First-principles data

[r2SCAN+rVV10] t-HfO2:Sm (P42/nmc) with 18.8% Sm on the cation sublattice and 4.69% charge-compensating V_O on the O sublattice, zero pressure, one Hf26Sm6O61 SQS (remark: the tetragonal cell is distorted, and is tetragonal only on average; the cell is held, and may deform if free; nearer to cubic than to tetragonal): Born effective charge Z* of Sm (average) = 4.07 e, Born effective charge Z* of Hf (average) = 5.22 e, Born effective charge Z* of O (average) = -2.63 e
[r2SCAN+rVV10] Hf0.5Zr0.5O2 (polar orthorhombic Pca2₁) doped with Sm on 18.8% of the cation sublattice and charge-balanced by vacancies on 4.69% of O sites, zero pressure, one Hf13Zr13Sm6O61 SQS (remark: the polar phase is strongly distorted; a more distorted form of the stress-free polar phase is lower): Born effective charge Z* of Sm (average) = 4.07 e, Born effective charge Z* of Hf (average) = 5.15 e, Born effective charge Z* of Zr (average) = 5.24 e, Born effective charge Z* of O (average) = -2.62 e